Computed values

MGGAC run on SrHfO3 in R-3c, neutral Hf vacancy, 30-atom cell finished: total magnetization of the cell = 3.966 Bohr magnetons
LAK run on K2AgCuTe2 in P-6m2, Pb atom occupying an Ag lattice site, 1 in 4 (remark: doubtful: the moment doesn't fit the electron count, so bands are partly filled on this k-mesh) finished: total magnetization of the cell = 0.778 Bohr magnetons, largest atomic spin magnetic moment = 0.194 Bohr magnetons
mBEEF run on kawazulite (Bi2Te2Se), Re atom occupying a Bi lattice site, 1 in 14 finished: total magnetization of the cell = 2.001 Bohr magnetons, largest atomic spin magnetic moment = 1.569 Bohr magnetons
r2SCAN+D3(BJ) run on Cd5ZnS4Se2 in Pmm2, neutral vacancy on the Cd sublattice (next to 3 S and 1 Se), 24-atom cell (remark: doubtful: the moment doesn't fit the electron count, so bands are partly filled on this k-mesh) finished: total magnetization of the cell = 1.444 Bohr magnetons, largest atomic spin magnetic moment = 0.262 Bohr magnetons
PBEsol+U run on chalcopyrite MgGeAs2, vanadium atom occupying a Ge lattice site, 1 in 8 finished: total magnetization of the cell = 1 Bohr magnetons, largest atomic spin magnetic moment = 1.480 Bohr magnetons
PBEsol run on monoclinic InTaO4, Ir atom occupying a Ta lattice site, 1 in 4 finished: total magnetization of the cell = 2 Bohr magnetons, largest atomic spin magnetic moment = 0.850 Bohr magnetons
PBE0 run on ordered InP0.5Sb0.5 in P3m1, neutral In on the P site (site 2 of 3), 36-atom cell (remark: doubtful: the moment doesn't fit the electron count, so bands are partly filled on this k-mesh) finished: total magnetization of the cell = 1 Bohr magnetons, largest atomic spin magnetic moment = 0.142 Bohr magnetons
r2SCAN run on CaZnAsCl, S atom occupying a Cl lattice site in a sheet, 1 in 8 (remark: doubtful: the moment doesn't fit the electron count, so bands are partly filled on this k-mesh) finished: total magnetization of the cell = 0.556 Bohr magnetons, largest atomic spin magnetic moment = 0.055 Bohr magnetons
HSE06 run on InAl6Sb7 in R3m, neutral vacancy on the Sb sublattice (site 1 of 7), 42-atom cell (remark: doubtful) finished: total magnetization of the cell = 0.000 Bohr magnetons, largest atomic spin magnetic moment = 0.000 Bohr magnetons
PBEsol run on Mg2ZnBN3 in P6_3/mmc, neutral vacancy on the B sublattice, 42-atom cell finished: total magnetization of the cell = 1 Bohr magnetons, largest atomic spin magnetic moment = 0.242 Bohr magnetons
PBEsol run on BaTiP2S8 in P-3, neutral vacancy on the P sublattice, 36-atom cell (remark: doubtful: the moment doesn't fit the electron count, so bands are partly filled on this k-mesh) finished: total magnetization of the cell = 0.777 Bohr magnetons, largest atomic spin magnetic moment = 0.133 Bohr magnetons
r2SCAN run on NiSiO3 in C2/c, neutral vacancy on the O sublattice (site 1 of 3), 40-atom cell (remark: doubtful: the run may have ended in a false, metastable or unconverged electronic or spin state) finished: total magnetization of the cell = 14 Bohr magnetons
r2SCAN run on MgCu2SiSTe3 in Cm, I atom occupying a Te lattice site (site 1 of 2), 1 in 12 finished: total magnetization of the cell = 1 Bohr magnetons, largest atomic spin magnetic moment = 0.250 Bohr magnetons
r2SCAN run on HfGeSi2O8 in Cmm2, N atom occupying an O lattice site (next to 1 Ge, 1 Hf and 1 Si), 1 in 16 finished: total magnetization of the cell = 1 Bohr magnetons, largest atomic spin magnetic moment = 0.646 Bohr magnetons
r2SCAN+rVV10 run on Ba4Zr3O10 in I4/mmm, Na atom occupying a Ba lattice site (9-fold site), 1 in 8 finished: total magnetization of the cell = 0.975 Bohr magnetons, largest atomic spin magnetic moment = 0.106 Bohr magnetons
r2SCAN run on YAlO3 in Pnma, Cd substituting for Y, 1 in 8 finished: total magnetization of the cell = 1 Bohr magnetons, largest atomic spin magnetic moment = 0.140 Bohr magnetons
PBEsol run on mullite-type Bi2Al4O9, Ge atom occupying a Bi lattice site, 1 in 4 finished: total magnetization of the cell = 1 Bohr magnetons, largest atomic spin magnetic moment = 0.166 Bohr magnetons
r2SCAN run on Cu2MnSiS4 in I-42m, In atom occupying a Si lattice site, 1 in 5 finished: total magnetization of the cell = 24 Bohr magnetons, largest atomic spin magnetic moment = 4.367 Bohr magnetons
PBEsol run on Ni3Se4O10Cl2 in C2/m, Fe atom occupying a Ni lattice site (site 1 of 2), 11.1% Fe (remark: not the ground state) finished: total magnetization of the cell = 20 Bohr magnetons, largest atomic spin magnetic moment = 3.546 Bohr magnetons
HSE06 run on LiCd2AlSe4 in I-4, neutral Al vacancy, 40-atom cell finished: total magnetization of the cell = 1 Bohr magnetons
LDA run on Cs2Mn3Te4 in Ibam, Bi atom occupying a Te lattice site, 1 in 16 (remark: not the ground state; doubtful: the moment doesn't fit the electron count, so bands are partly filled on this k-mesh) finished: total magnetization of the cell = 58.63 Bohr magnetons, largest atomic spin magnetic moment = 4.626 Bohr magnetons
r2SCAN+rVV10 run on alpha-V2O5 in Pmmn, Ni substituting for V, 1 in 8 finished: total magnetization of the cell = 1 Bohr magnetons, largest atomic spin magnetic moment = 0.830 Bohr magnetons
r2SCAN+D3(BJ) run on Fr2NaRhF6 in Fm-3m, S substituting for F, 1 in 18 (remark: doubtful) finished: total magnetization of the cell = 0.333 Bohr magnetons, largest atomic spin magnetic moment = 0.169 Bohr magnetons
r2SCAN run on Cs2ScAgF6 in Fm-3m, neutral native Ag interstitial, 40-atom cell finished: total magnetization of the cell = 1 Bohr magnetons, largest atomic spin magnetic moment = 0.113 Bohr magnetons
PBEsol run on Sr2SbSnAs in P-1, Si atom occupying an As lattice site, 1 in 6 (remark: doubtful: the moment doesn't fit the electron count, so bands are partly filled on this k-mesh) finished: total magnetization of the cell = 0.670 Bohr magnetons, largest atomic spin magnetic moment = 0.121 Bohr magnetons
rev-vdW-DF2 run on ZrSSe in Pm, Ta atom occupying a Zr lattice site (next to 4 S and 2 Se), 1 in 8 (remark: doubtful: the moment doesn't fit the electron count, so bands are partly filled on this k-mesh) finished: total magnetization of the cell = 0.631 Bohr magnetons, largest atomic spin magnetic moment = 0.216 Bohr magnetons
LDA+SOC run on 2H-SnS2 in P-3m1, Re atom occupying a Sn lattice site, 1 in 9 (remark: doubtful) finished: total magnetization of the cell = 0.117 Bohr magnetons, largest atomic spin magnetic moment = 0.072 Bohr magnetons, largest single-atom μ_orb (magnitude) = 0.029 Bohr magnetons
optPBE-vdW run on Li3LaAt6 in C2, neutral vacancy on the Li sublattice (site 2 of 3), 30-atom cell (remark: doubtful: the moment doesn't fit the electron count, so bands are partly filled on this k-mesh) finished: total magnetization of the cell = 0.733 Bohr magnetons, largest atomic spin magnetic moment = 0.098 Bohr magnetons
PBEsol+SOC run on SiC2N4 in Pn-3m, Be atom occupying a C lattice site, 1 in 16 finished: total magnetization of the cell = 2 Bohr magnetons, largest atomic spin magnetic moment = 0.548 Bohr magnetons, largest single-atom μ_orb (magnitude) = 0.000 Bohr magnetons
r2SCAN+rVV10 run on double perovskite Sr2CoTeO6, Mn atom occupying a Co lattice site, 1 in 4 finished: total magnetization of the cell = 14 Bohr magnetons, largest atomic spin magnetic moment = 4.261 Bohr magnetons
r2SCAN0 run on cubic AlSb, Na atom occupying an Al lattice site, 1 in 16 (remark: doubtful) finished: total magnetization of the cell = 0.250 Bohr magnetons, largest atomic spin magnetic moment = 0.031 Bohr magnetons
PBEsol run on SrAl2Ge2O8 in P-3, Ga atom occupying a Ge lattice site, 12.5% Ga finished: total magnetization of the cell = 1 Bohr magnetons, largest atomic spin magnetic moment = 0.513 Bohr magnetons